Calculations on an O atom (bonded to 2 Ga and 2 Zn; 3.09 Å from the defect) at an O vacancy holding one H (charge +1; as H on metal; the missing O was bonded to 2 In, 1 Ga and 1 Zn; nearest metals In at 2.0 Å, Zn at 2.2 Å, In at 2.8 Å, Ga at 3.3 Å and Ga at 3.5 Å) in InGaZnO4 quenched into the amorphous state at 270 K ps⁻¹ with LAK on r2SCAN geometries (remark: such values missed their lab check; a learned potential made the glass; includes a lasting rearrangement of the glass) yield a ¹⁷O C_Q of 3.21 MHz.